Calculated properties

crystal & case & method & remark & result \\
\hline
Si(100) 2×1 with both atoms of every dimer bearing one H & etch step (*Si)2(*SiH)SiF + HF(g) + NH3(g) → (*Si)2SiF2 + *SiH2 + NH3(g) (HF breaking the Si-Si dimer bond, with NH3 as the proton's relay), 1.18 nm² surface cell & HSE06-D3(BJ)//r2SCAN+rVV10 & r2SCAN+rVV10 missed its lab check on barriers; a higher saddle may lie on the way; the saddle covers only a later part of the step; the saddle covers only part of the step & reverse barrier height referenced to the adsorbed products 1.11 eV \\
α-quartz SiO2 & B dopant on a Si site adjacent to a Mg dopant on a Si site, charge 0, spin 1/2, about C1 symmetry, nucleus: Si with 4 O at 1.59 to 1.72 Å, 2.43 Å from the atom with the most spin & PBEsol on HSE06 geometries & the isotropic part lacks core polarization & ²⁹Si isotropic hf coupling (Axx + Ayy + Azz)/3 12.6 MHz; anisotropic HF interaction constant b for ²⁹Si (defined by A∥ = a + 2b) -0.63 MHz \\